| Formula | Space group | System | Theory | Result |
|---|---|---|---|---|
| platinum | - | slab cut parallel to the (111) plane, about 14 Å thick, with Ru for the outermost Pt | DFT-PBEsol | average nearest-neighbor distance 2.680 angstrom; out-of-plane distance between the outermost atoms 11.05 angstrom; substituent–host NN distance in the slab 2.637 angstrom |
| 1T-tantalum(IV) sulfide | P-3m1, no. 164 | 2D sheet, 3 layers | PBE+D3(BJ) | average nearest-neighbor distance 2.467 angstrom; out-of-plane distance between the outermost atoms 14.68 angstrom; mean interlayer d-spacing 5.791 angstrom |
| (11-20) rhombohedral ordered AlAs0.5Sb0.5 surface | R3m, no. 160 | 8.5 Å film | DFT-PBE | average nearest-neighbor distance 2.521 angstrom; film thickness (nucleus to nucleus) 7.284 angstrom; minimum atomic pair distance r_min 2.458 angstrom |
| orthorhombic WCSe | Pmn2_1, no. 31 | 2D sheet, 2 layers | PBE+D3(BJ) | average nearest-neighbor distance 2.049 angstrom; out-of-plane distance between the outermost atoms 10.78 angstrom; mean interlayer d-spacing 6.487 angstrom |
| (100) orthorhombic ordered Ni2Ge0.5Si0.5 surface | Pmn2_1, no. 31 | 7.5 Å film | DFT-PBEsol | average nearest-neighbor distance 2.335 angstrom; film thickness (nucleus to nucleus) 6.178 angstrom; minimum atomic pair distance r_min 2.273 angstrom |
| HfZrSn2Se8 | - | sheet | DFT-PBEsol | average nearest-neighbor distance 2.675 angstrom; out-of-plane distance between the outermost atoms 3.175 angstrom; unit-cell parameter a 7.475 angstrom; unit cell dimension b 13.26 angstrom; mean interatomic distance between zirconium and its 6 nearest neighbouring atoms 2.690 angstrom; mean interatomic distance between hafnium and its 6 nearest neighbouring atoms 2.671 angstrom |
| dititanium monoxide | - | slab cut parallel to the (10-10) plane, about 10 Å thick, with Ge for the outermost Ti | DFT-PBE | average nearest-neighbor distance 2.123 angstrom; out-of-plane distance between the outermost atoms 9.503 angstrom; substituent–host NN distance in the slab 2.521 angstrom |
| HfZrS2Te2 | Pm | sheet, 1 layer | PBE+D3(BJ) | average nearest-neighbor distance 2.652 angstrom; out-of-plane distance between the outermost atoms 3.250 angstrom; unit-cell parameter a 3.763 angstrom; unit cell dimension b 6.512 angstrom |
| VSnS4 | P2/m | sheet, 2 layers | PBE+D3(BJ) | average nearest-neighbor distance 2.397 angstrom; out-of-plane distance between the outermost atoms 8.430 angstrom; mean interlayer d-spacing 5.513 angstrom |
| white tin (elemental tin) | - | (101) facet, 5.7 Å film | DFT-PBE | average nearest-neighbor distance 2.965 angstrom; film thickness (nucleus to nucleus) 2.905 angstrom; minimum atomic pair distance r_min 2.965 angstrom |
| ZrSi | - | (010) film, about 10 Å thick, with Pd for the outermost Zr | DFT-PBE | average nearest-neighbor distance 2.523 angstrom; out-of-plane distance between the outermost atoms 7.660 angstrom; substituent–host NN distance in the slab 2.411 angstrom |
| (10-10) rhombohedral ordered Sc0.5Ga0.5N surface | R-3m, no. 166 | 3.6 Å film | DFT-PBEsol | average nearest-neighbor distance 1.972 angstrom; film thickness (nucleus to nucleus) 2.481 angstrom; minimum atomic pair distance r_min 1.932 angstrom |
| (11-20) trigonal BeZn3S3Se surface | P3m1, no. 156 | 9.4 Å film | DFT-PBEsol | average nearest-neighbor distance 2.222 angstrom; film thickness (nucleus to nucleus) 8.167 angstrom; minimum atomic pair distance r_min 2.038 angstrom |
| 3R-NbS2 | R3m | sheet, 1 layer | r²SCAN+D3(BJ) | average nearest-neighbor distance 2.474 angstrom; out-of-plane distance between the outermost atoms 3.103 angstrom; unit-cell parameter a 3.337 angstrom |
| (10-10) 1T-palladium ditelluride surface | - | 17.6 Å film | DFT-PBE | average nearest-neighbor distance 2.695 angstrom; film thickness (nucleus to nucleus) 16.42 angstrom; minimum atomic pair distance r_min 2.683 angstrom |
| (001) face-centered tetragonal indium metal surface | - | 11.3 Å film | DFT-PBEsol | average nearest-neighbor distance 3.318 angstrom; film thickness (nucleus to nucleus) 9.249 angstrom |
| Al3P2As | P3m1 | (11-20) surface, 3.9 Å film | DFT-PBEsol | average nearest-neighbor distance 2.320 angstrom; film thickness (nucleus to nucleus) 2.595 angstrom; minimum atomic pair distance r_min 2.296 angstrom |
| (110) tetragonal NbFeZn2 surface | P4/mmm, no. 123 | 5.8 Å film | DFT-PBEsol | average nearest-neighbor distance 2.558 angstrom; film thickness (nucleus to nucleus) 3.901 angstrom; minimum atomic pair distance r_min 2.430 angstrom |
| (110) tetragonal RuIrSi2 surface | P4/mmm, no. 123 | 14.8 Å film | DFT-r2SCAN | average nearest-neighbor distance 2.463 angstrom; film thickness (nucleus to nucleus) 12.83 angstrom; minimum atomic pair distance r_min 2.354 angstrom |
| (010) orthorhombic PdNiSi2 surface | Pmn2_1, no. 31 | 10.7 Å film | DFT (LDA) | average nearest-neighbor distance 2.311 angstrom; film thickness (nucleus to nucleus) 9.457 angstrom; minimum atomic pair distance r_min 2.232 angstrom |
| (100) tetragonal ordered Hf0.5Ti0.5O2 surface | I-4m2, no. 119 | 5.8 Å film | DFT (LDA) | average nearest-neighbor distance 1.876 angstrom; film thickness (nucleus to nucleus) 4.756 angstrom; minimum atomic pair distance r_min 1.734 angstrom |
| AgCuS | Cmcm | (010) surface, 10.1 Å film | DFT-r2SCAN | average nearest-neighbor distance 2.267 angstrom; film thickness (nucleus to nucleus) 9.389 angstrom; minimum atomic pair distance r_min 2.114 angstrom |
| CoAuInBi | Pmn21 | (010) surface, 7.1 Å film | DFT-PBEsol | average nearest-neighbor distance 2.625 angstrom; film thickness (nucleus to nucleus) 6.851 angstrom; minimum atomic pair distance r_min 2.575 angstrom |
| (10-10) Mg2Y Laves phase surface | - | 10.4 Å film | DFT-PBEsol | average nearest-neighbor distance 3.092 angstrom; film thickness (nucleus to nucleus) 8.968 angstrom; minimum atomic pair distance r_min 2.890 angstrom |
| (10-11) trigonal gadolinium oxyselenide surface | P-3m1, no. 164 | 12.0 Å film | DFT-PBEsol | average nearest-neighbor distance 2.337 angstrom; film thickness (nucleus to nucleus) 10.70 angstrom; minimum atomic pair distance r_min 2.096 angstrom |
| ScCu2AlO4 | P-3m1 | (11-20) surface, 7.5 Å film | DFT (LDA) | average nearest-neighbor distance 1.838 angstrom; film thickness (nucleus to nucleus) 6.193 angstrom; minimum atomic pair distance r_min 1.770 angstrom |
| (110) tetragonal Co2FeAl surface | P4/mmm, no. 123 | 8.1 Å film | DFT-PBE | average nearest-neighbor distance 2.419 angstrom; film thickness (nucleus to nucleus) 6.346 angstrom; minimum atomic pair distance r_min 2.377 angstrom |
| (101) C16 Zr2Ni surface | - | 6.1 Å film | DFT-PBE | average nearest-neighbor distance 2.620 angstrom; film thickness (nucleus to nucleus) 4.557 angstrom; minimum atomic pair distance r_min 2.563 angstrom |
| (001) orthorhombic ZrPtSi surface | Pnma, no. 62 | 15.2 Å film | DFT-PBE | average nearest-neighbor distance 2.578 angstrom; film thickness (nucleus to nucleus) 13.84 angstrom; minimum atomic pair distance r_min 2.433 angstrom |
| InGaNAs | P3m1 | (11-20) surface, 7.5 Å film | DFT-PBEsol | average nearest-neighbor distance 2.073 angstrom; film thickness (nucleus to nucleus) 6.788 angstrom; minimum atomic pair distance r_min 1.842 angstrom |
| (11-20) rhombohedral Al4PAsSb2 surface | R3m, no. 160 | 6.3 Å film | DFT-PBE | average nearest-neighbor distance 2.509 angstrom; film thickness (nucleus to nucleus) 5.022 angstrom; minimum atomic pair distance r_min 2.335 angstrom |
| (100) orthorhombic HfZrTi2N2 surface | Cmmm, no. 65 | 3.5 Å film | DFT-PBEsol | average nearest-neighbor distance 2.094 angstrom; film thickness (nucleus to nucleus) 2.539 angstrom; minimum atomic pair distance r_min 2.016 angstrom |